Simulation summary

compound, space group, system, method, calculated band-gap energy [eV], measured
AlInN2, "P3m1, No. 156", at 4 GPa, HSE, 2.17, "Al0.5In0.5N (alloy, wurtzite, P63mc): optical gap 2.56 eV (film, sputtered on sapphire, degenerate n-type 10^20-10^21 cm-3, Burstein-Moss shifted)"
Cu2ZrSe3, C2/m, -, HSE, 1.10, -
4H-SiC, "P6_3mc, No. 186", -, GFN1-xTB (tight binding), 2.42, "band gap 3.2 eV (4H, 298 K)"
ReGaSi, P4/nmm, -, HSE, 0.78, -
Al3BN3Sb, "P3m1, No. 156", -, AM05, 0.00, -
Hf2N2S, "P-3m1, No. 164", at 2 GPa, HSEsol, 1.64, -
AlBP2, P-4m2, "+1% biaxial strain in the (001) plane, other dimensions held", TASK, 1.39, -
AgGa3As2Te2, P-4m2, -, LC-ωPBE, 5.37, -